Crystal, Symmetry, System, Functional, Remark, ΔE for the lowest-energy site swap of two unlike atoms [eV]
Th₄PtTe₄, P4/mcc, elements: metals, r2SCAN, -, 1.00
Y₂SiSe, I4₁/amd, -, r2SCAN+rVV10, another defect is cheaper, 8.83
L10-ordered IrMn, -, -, r2SCAN, -, 1.31
Ir₅Mn, P2/m, -, r2SCAN, -, 0.21
NiGe₂, Cmce, -, r2SCAN, -, 1.67
Cu₂SrS₂, P3̄m1, elements: metals, HSE06, -, 1.36
InNd₂Te, R3̄m, elements: metals, r2SCAN, -, 0.50
In₃AgAs₂Te₂, P4̄m2, -, r2SCAN+rVV10, -, 0.69
Mo₃Hf₂Si₄, Pnma, -, r2SCAN, -, 1.25
MoBi₆O₁₂, R3̄, -, r2SCAN, -, 0.69
Rh₃Li, Imm2, -, r2SCAN, -, 0.92
UY₆O₁₂, R3̄, -, r2SCAN, -, 1.55